DFT-PBEsol gives cubic Laves phase PuPt$_{2}$ a magnetic moment of 1.71 μB per atom.

DFT-PBEsol gives Pb6S5Se (C2/m) (+1.6% uniaxial strain along [100], other dimensions held) a computed band gap of 0.15 eV.

DFT-HSE06 predicts that KBa$_{2}$O$_{6}$I (No. 148) (-0.8% uniaxial deformation along [11$\bar{2}$0]) (remark: doubtful: the cells may differ in a second way, such as a distortion that only some of them made, so their differences needn't come from the stated change) has a lattice constant c of 14.63 Å, a shortest distance from Ba to its first shell of neighbours of 2.695 Å, a longest distance from Ba to its first shell of neighbours of 3.373 Å and a mean transverse strain of 0.438 %.

DFT-PBEsol predicts that CaMn$_{2}$Sb$_{2}$ (No. 164) (remark: not the ground state) has a computed band gap of 0.00 eV.

DFT-PBEsol predicts that Nb$_{3}$TaRu$_{4}$ (No. 123) has a formation energy of -0.22 eV per atom.

SevenNet-l3i5 (machine-learned potential) predicts that Nb$_{2}$Ti$_{4}$Ta$_{3}$ (No. 164) has an elastic constant C44 of 19.27 GPa, a Poisson's ratio (Hill average) of 0.455, a longitudinal speed of sound in a polycrystal of 4.100 km/s, a transverse speed of sound in a polycrystal of 1.177 km/s and an elastic Debye temperature of 153.4 K.

DFT (LDA) gives SbOBr3 (C2/m) a computed band gap of 0.30 eV.

rev-vdW-DF2 predicts that AuC6F5 (Cmcm) has an electron effective mass of 0.94 electron masses.

DFT-r2SCAN gives W$_{5}$Mo$_{4}$ (No. 139) a volume of 15.8 Å³ per atom.

OFR2 gives Li$_{2}$BaCrO$_{4}$ (No. 121) (with the lattice vectors of Li$_{2}$SrCrO$_{4}$) a largest spin moment on one atom of 1.720 μB.

PBEsol+D3(BJ) predicts that Cu$_{3}$AsS$_{2}$Se$_{2}$ (No. 42) (+2.4% (100) biaxial strain) has a density of states within about 0.2 eV of the Fermi level of 0.298 states/eV per atom.

DFT-PBEsol gives wolframite-type magnesium wolframate (+1% (001) biaxial strain, out-of-plane dimension fixed) an energy relative to the unstrained cell of 1.804 meV/atom and a mean in-plane stress, positive in tension of 3.057 GPa.

PET-MAD-S 1.6 (machine-learned potential) predicts that Mg5Lu (P4/mmm) has a formation energy of -0.02 eV per atom.

AM05 predicts that HfWO$_{5}$ (No. 12) (+1% strain along the [001] axis, no transverse cell relaxation) has a hole mass (harmonic mean over directions) of 2.167 m_e, an energy relative to the unstrained cell of 1.490 meV/atom and a uniaxial stress, positive in tension of 3.386 GPa.

PBEsol+SOC gives NiGaF5 (Immm) a largest spin moment on one atom of 1.710 μB and a largest orbital moment on one atom, in size of 0.226 μB.

GAM predicts that La$_{2}$NiGaO$_{6}$ (No. 12) (collinear AFM, moments changing sign from one (001) plane to the next) (remark: doubtful: it includes the strain energy of another functional's geometry) has an energy relative to the ferromagnetic start of -0.14 meV per Ni atom.

DFT-PBEsol predicts that Zr4HfSiN2 (P-6m2) has an elastic constant C33 of 286.4 GPa, an elastic constant C44 of 68.83 GPa, a Poisson's ratio (Hill average) of 0.295, a longitudinal speed of sound in a polycrystal of 5.776 km/s, a transverse speed of sound in a polycrystal of 3.115 km/s and an elastic Debye temperature of 408.9 K.

DFT-r2SCAN predicts that Hf$_{2}$Se$_{3}$ (No. 12) has an elastic Debye temperature of 265.7 K.

DFT (LDA) gives In$_{2}$AsP (No. 31) (remark: doubtful: it includes the strain energy of another functional's geometry) an energy relative to the Cm order of -0.945 meV/atom.

DFT-PBEsol gives SrSnS$_{2}$ (No. 26) (remark: doubtful: the gap is so narrow that the bands may be crossed or inverted) a computed smallest direct gap of 0.086 eV.

r2SCAN+rVV10 gives SnGe2S4Te2 (Cm) a volume of 23.7 Å³ per atom.

DFT-PBEsol predicts that ZnCu$_{3}$S$_{4}$ (No. 215) has a density of states within about 0.2 eV of the Fermi level of 0.651 states/eV per atom.

DFT (LDA) gives LaHg$_{2}$Cd (No. 225) a shear modulus (Hill average) of 20.75 GPa, a Young's modulus (Hill average) of 57.07 GPa, an elastic constant C11 of 97.81 GPa, an elastic constant C12 of 65.34 GPa, an elastic constant C44 of 24.46 GPa and a Poisson's ratio (Hill average) of 0.375.

DFT-PBEsol gives tetragonal pentavanadium trisilicide a bulk modulus of 208 GPa.